Calculated properties

When a (0001)-oriented rhombohedral ScTiN surface [R-3m, #166] is calculated with DFT (r2SCAN), the surface energy is 1.4 J m⁻². When a (110)-oriented tetragonal PdSe surface [P42/m, #84] is calculated with DFT (r2SCAN), the surface energy is 0.8 J m⁻². When a (110)-oriented monoclinic RbNaSnGeO5 surface [P21/c, #14] is calculated with DFT (r2SCAN), the surface energy is 0.5 J m⁻². We ran DFT (r2SCAN) on a (0001)-oriented trigonal Sm18Si4As17 surface [P3m1, #156] and found that its surface energy is 0.6 J m⁻². When the (001) surface of Cu2Al [Cmcm] is calculated with DFT (r2SCAN), the surface energy is 1.3 J m⁻². When a (350)-oriented orthorhombic Gd2ThSiO4N2 surface [Cmc21, #36] is calculated with DFT (r2SCAN), the surface energy is 1.4 J m⁻². We ran r2SCAN+rVV10 on a (20-1)-oriented monoclinic Rb6Cr2Se7 surface [C2, #5] and found that its surface energy is 0.2 J m⁻². We ran DFT (r2SCAN) on a (100)-oriented orthorhombic CuSi2P3 surface [Imm2, #44] and found that its surface energy is 1.1 J m⁻².